Calculated properties

r²SCAN+U shifted to the HSE06 gap predicts that trigonal RaFeRuO₆ (space group P312, #149) has a refractive index at 589 nm (across c) of 3.12 and a refractive index at 589 nm (along c) of 2.54.
r²SCAN shifted to the HSE06 gap predicts that orthorhombic K₂Zr₂O₅ (space group Pnna, #52) has a refractive index at long wavelengths of 1.86, an electronic permittivity of 3.47, a refractive index at 589 nm of 1.89, a birefringence at long wavelengths of 0.034, a birefringence at 589 nm of 0.037 and a Abbe number of 39.